{"compound": "Pt3Cd", "space_group": "R-3m", "method": "HSE06 hybrid DFT", "computed band gap [eV]": 0.00}